DFT results

compound & symmetry & system & functional & remark & result \\
\hline
Hf(NMe2)4 adsorbed on bare amorphous InGaZnO4 & - & 0.86 intact molecules per nm² & rev-vdW-DF2//r2SCAN+rVV10 & not checked against measurements; partly dissociated, with a bond stretched by over 18%; one small patch, and a learned potential made the glass & electronic adsorption energy ΔE_ads, exothermic negative -3.55 eV \\
GaN(0001) with θ(OH) = 0.75 and θ(H2O) = 0.25 per top-layer Ga atom & - & butanethiol adsorbed, cell footprint 1.05 nm² & transition-state theory on optB88-vdW//r2SCAN+rVV10 & not checked against measurements; the polar slab has an unscreened field; the slab has a lower form & activation energy for molecular desorption from the Arrhenius equation at 250 °C 0.64 eV; 150 °C rate constant for desorption as the intact molecule, as log10(k/s⁻¹) 9.7; 250 °C rate constant for desorption as the intact molecule, as log10(k/s⁻¹) 11.2; 350 °C rate constant for desorption as the intact molecule, as log10(k/s⁻¹) 12.2; 450 °C rate constant for desorption as the intact molecule, as log10(k/s⁻¹) 12.8 \\
α-quartz silica & #154 & boron interstitial (B_i), q = +2, S = 1/2, approximately C1 symmetry & r2SCAN on HSE06 geometries & this charge is never the stable one & total spin-up minus spin-down population of the B atoms 0.73 electrons; total spin-up minus spin-down population of the O atoms 0.24 electrons; total spin-up minus spin-down population of the Si atoms 0.03 electrons \\
nickel monoaluminide (NiAl) & #221 & sulfur interstitial (S_i), energetically preferred site, S with 4 Ni and 2 Al neighbors & r²SCAN & - & nearest S–Ni separation 2.03 Å; nearest S–Al separation 2.11 Å; distance from S to the nearest ideal Ni lattice site 1.49 Å \\
atomic H adsorbed on Ge(100)-(2×1), with one Cl on each dimer atom & - & coverage 0.78 per nm² & r2SCAN+rVV10 & distant slab atoms move, so it may depend on the cell's size; a bond of the surface opens & q_ads (Bader, net) -0.27 e; change in vacuum level on adsorption -0.08 eV; adsorbate spin magnetic moment from Hirshfeld partitioning (absolute value) 0.00 μB \\
HZO (HfZrO4) & #65 & oxygen-site nitrogen (N_O), Wyckoff site 4g with 1 Hf and 2 Zr neighbors at an average distance of 2.10 Å & DD-RSH-CAM & - & shortest N–O bond length, q = +5 1.23 Å; off-center displacement of N (charge state +5) 2.00 Å; shortest N–Hf bond length, q = 0 2.15 Å; off-center displacement of N (charge state 0) 0.02 Å \\
gas-phase DEA pathway of Zn(SH)2 with Zn(SH)⁻ as the ionic fragment and SH as the neutral fragment & - & - & B2GP-PLYP-D3(BJ)//ωB97X-D3(BJ) & not checked against measurements & thermochemical onset at 0 K 1.81 eV \\
Si-terminated Mo3Si(110) with one Mo atom 2.4 Å below the surface replaced by Cu & - & - & r2SCAN+rVV10 on rescaled rev-vdW-DF2 geometries & the same calculation in rev-vdW-DF2 missed its lab check on pure metals & substitutional energy of Cu at the Mo site (μ_Cu and μ_Mo from the pure solids) 1.43 eV; impurity segregation energy, E(this site) − E(same site type 4.1 Å deep) -0.43 eV \\
RhAl & Pm-3m & free-standing 0.84 nm thick (110) film, 4 atomic layers & PBEsol on rescaled r2SCAN geometries & not checked against measurements & excess energy with respect to bulk at 0 K 0.409 eV atom⁻¹; excess energy per unit nominal surface area at 0 K 2.10 J/m² \\
fcc Cu(111) / D023 Al3Zr(114) junction & - & stack order bottom → top, 22:2 coincidence-lattice match, strained by at most 2.1%, twist angle 7° between consecutive crystals' close-packed rows & LAK + Landauer transport & the same calculation in r2SCAN missed its lab check on sharp joins of pure metals; an idealized interface & RA 1.74 fΩ m²; electron reflection coefficient R (mean), bottom Cu side incidence 74.6 %; R̄ (incident from the upper Al3Zr) 24.1 %; areal Landauer conductance 0.2841 ×10¹⁵ S/m² \\
Zn4La & #63 & r2SCAN-relaxed structure, c < a < b & LAK + Boltzmann transport with a constant mean free path & the same calculation in r2SCAN missed its lab check & initial slope dρ_H/dB of the ordinary Hall resistivity for B ∥ a at 295 K (negative if electron-like) 1.06 ×10⁻¹⁰ m³/C; normal Hall coefficient at 295 K (low field along b, negative for n-type conduction) -1.04 ×10⁻¹⁰ m³/C; low-field ordinary Hall coeff. (295 K, B ∥ c, n-type negative) -0.059 ×10⁻¹⁰ m³/C; orientationally averaged weak-field ordinary Hall coefficient at 295 K -0.013 ×10⁻¹⁰ m³/C \\
zinc-blende gallium arsenide & #216 & arsenic-site antimony (Sb_As), neutral charge state, defect density 1×10²⁰ cm⁻³ & r2SCAN + T-matrix and Boltzmann transport & this method missed its lab check & average rate of phonon scattering by defects at 0.5 THz 0.0064 ns⁻¹; average rate of phonon scattering by defects at 1 THz 0.14 ns⁻¹; average rate of phonon scattering by defects at 1.5 THz 1.7 ns⁻¹; average rate of phonon scattering by defects at 2 THz 23 ns⁻¹; average rate of phonon scattering by defects at 3 THz 15 ns⁻¹; average rate of phonon scattering by defects at 4 THz 2.1 ns⁻¹ \\
carbon (C) & #227 & tensile loading in the [221] direction, uniaxial stress state & r²SCAN & - & strain perpendicular to both the pulling direction and [1-10] at 13.8% axial extension -0.8 %; strain perpendicular to both the pulling direction and [1-10] at 14.4% axial extension -0.9 %; strain perpendicular to both the pulling direction and [1-10] at 15% axial extension -0.9 % \\
pristine TiN(100) & - & ordered monolayer of the phosphonic acid C10H6F17O3P (R-PO(OH)2 → RPO3H* + ½ H2, R = 1H,1H,2H,2H-perfluorodecyl), 1-molecule cell, 2.8 molecules/nm² & optB88-vdW on rev-vdW-DF2 geometries & not checked against measurements & energy change per molecule on reaction of the gas with the uncoated surface (negative if energy is released) -4.01 eV \\
reaction CH4* → CH3* + H* on Ru(0001) precovered with 6.9 CH3 per nm² & - & 1.02 nm² of surface per periodic cell & harmonic transition-state theory on RPBE//rev-vdW-DF2 & the reactant is unbound in this method, so this means little & log10(k_f/s⁻¹) at 200 °C -1.1; log10(k_f/s⁻¹) at 300 °C 0.9; log10(k_f/s⁻¹) at 400 °C 2.3 \\
amorphous HfO2 with 6.7 OH per nm² & - & reaction SiMe3(NHSiMe3) → SiMe3* + NHSiMe3* (SiMe3(NHSiMe3) = hexamethyldisilazane), 1.19 nm² cell, gas at 10 Pa & transition-state theory on r2SCAN+rVV10 & this method missed its lab check on sticking probabilities; a product has no bond to the surface, and might desorb; one patch of a glass that a learned potential made; the product can fall back, so it assumes a further step that takes 1 s; with estimated vibrations & log₁₀ of the net reaction rate per surface site (s⁻¹) at 150 °C, side reactions ignored -6.8; log₁₀ of the net reaction rate per surface site (s⁻¹) at 250 °C, side reactions ignored -8.6; log₁₀ of the net reaction rate per surface site (s⁻¹) at 350 °C, side reactions ignored -9.9; log₁₀ of the net reaction rate per surface site (s⁻¹) at 450 °C, side reactions ignored -10.8 \\
ZrO2:(Ge,Ti) in the polar Pca2₁ phase, on 3.12% and 3.12% of cation sites respectively & - & fully relaxed, single Zr30GeTiO64 SQS & HSE06 & not checked against measurements & tr(ε_∞)/3 4.68 \\
amorphous In-Ga-Zn oxide (In:Ga:Zn = 4:1:1) & - & Ga atom (bonded to 4 O; to 5 O without the defect; 2.38 Å from the defect) at an O vacancy holding two H (charge +2; as one H on metal and a hydroxyl; the missing O was bonded to 3 In and 1 Ga; nearest metals In at 2.2 Å, In at 2.2 Å, In at 2.3 Å, Ga at 2.4 Å and In at 3.1 Å) & LAK on r2SCAN geometries & such values missed their lab check; a learned potential made the glass; the sign means little, as η is near 1 & ⁷¹Ga quadrupolar coupling constant C_Q 13.1 MHz \\
the reaction HCN* → CH* + N* on Si-terminated ZrSi2(021) (axes c < a < b) & - & - & optB88-vdW//rev-vdW-DF2 & the same calculation in rev-vdW-DF2 missed its lab check & activation energy from the adsorbed reactant 1.20 eV; apparent activation energy relative to the gas-phase reactant -0.59 eV \\
reaction PtBr(g) → Pt(g) + Br(g) & - & - & PBE0-D3(BJ)//ωB97X-D3(BJ) & not checked against measurements; a ground state's spin is unsure & bond cleavage energy at 0 K 2.93 eV \\
polar orthorhombic (Pca2_1) Hf0.5Zr0.5O2, Al on 3.12% of cation sites, Sc on 3.12% of cation sites, compensating O vacancies on 1.56% of O sites & - & fully relaxed, single Hf15Zr15AlScO63 SQS & LDA & not checked against measurements & tr(ε_∞)/3 5.23 \\
(111) surface of silicon with one F atop every top-layer Si atom & - & etch step (*Si)3Si• + HF(g) → (*Si)3SiF + H(g) (the dangling bond taking F from HF), simulation cell with a 1.15 nm² cross-section parallel to the surface & RPBE//r2SCAN+rVV10 & not checked against measurements & net reaction energy including product desorption, relative to the separated reactants 0.48 eV \\
corundum-type gallium oxide & - & gallium-site germanium (Ge_Ga), q = +1 & HSE06 & - & Ge self-force constant along the softest principal axis 24.7 eV/Å²; on-site IFC of Ge (intermediate axis) 28.6 eV/Å²; largest eigenvalue of the on-site force-constant matrix of Ge 28.6 eV/Å² \\
In-Ga-Zn oxide (amorphous, 1:3:2 metal atomic ratio) & - & Zn atom (bonded to 4 O; 3.57 Å from the defect) at an O vacancy holding one H (charge +1; as H on metal; the missing O was bonded to 2 Ga and 1 Zn; nearest metals Ga at 1.9 Å, Zn at 1.9 Å, Ga at 2.4 Å, Ga at 3.7 Å and Zn at 3.9 Å) & HSE06 on r2SCAN geometries & such values missed their lab check; a learned potential made the glass & ⁶⁷Zn quadrupolar coupling constant C_Q -15.5 MHz \\
isolated neutral Ne–P atom pair & - & classical trajectories on the repulsive branch of the lowest potential curve found, at the stated c.m. energy & scalar-relativistic r2SCAN & not checked against measurements & transport cross section at 100 eV 2.21 Å²; transport cross section at 300 eV 1.29 Å²; transport cross section at 1000 eV 0.547 Å²; transport cross section at 3000 eV 0.217 Å² \\
gas-phase dissociation Ta(O)Me2 → Ta(O)Me + CH3 & - & - & ωB97M-V//ωB97X-D3(BJ) & not checked against measurements; spin-contaminated & bond cleavage energy at 0 K 3.37 eV \\
CH3C(O)2CHC(CH3)O* → CH3C(CH)O* + CH3C(O)O* on Mo(321) & - & - & RPBE//rev-vdW-DF2 & not checked against measurements & energy of reaction with all species adsorbed separately -0.90 eV \\
isolated neutral Ar–W atom pair & - & lowest-energy state found, zero impact parameter, as a function of c.m. collision energy & scalar-relativistic MP2 & not checked against measurements & distance of closest approach r_0 at E = 300 eV 0.835 Å; distance of closest approach r_0 at E = 1000 eV 0.598 Å; distance of closest approach r_0 at E = 3000 eV 0.4239 Å \\
vacuum-separated ZrO2 (110) slab containing 4 cation layers and constructed from the monoclinic structure (space group P21/c) & - & adsorbate-free & one-shot HSE06 on r2SCAN+rVV10 orbitals and geometries & not checked against measurements; the k-mesh can miss a band edge & electron affinity from the bulk CBM, averaged over both surfaces 1.58 eV \\
gaseous TaFCl & - & name: chlorofluorotantalum & ωB97M-V without VV10//ωB97X-D3(BJ) & a ground state's spin is unsure & magnitude of the dipole moment 0.26 D \\
MoO2Cl2 on chlorinated rutile TiO2(110) (2.6 terminal Cl and 2.6 bridging Cl per nm²) & - & 0.87 intact molecules per nm² & r2SCAN+rVV10 & - & energy cost of deforming the surface to its adsorbed geometry 0.17 eV; energy cost of distorting the adsorbate from its free geometry to its adsorbed geometry 0.05 eV; interaction energy between the distorted adsorbate and distorted surface -1.59 eV; nonlocal dispersion component of E_ads -0.53 eV; change in zero-point vibrational energy on adsorption 0.03 eV; maximum harmonic frequency of the adsorbate 997 1/cm \\
the gas-phase dissociative ionization e⁻ + AlMe(OH)2 → Al(OH)2 + CH3⁺ + 2 e⁻ & - & - & ωB97M-V//ωB97X-D3(BJ) & not checked against measurements & thermochemical onset at 0 K 13.43 eV \\